Computed values

PBE0@PBE gives LiZnPS4 (I-4) (-3% biaxial strain in the (001) plane) a calculated smallest direct gap of 4.826 eV.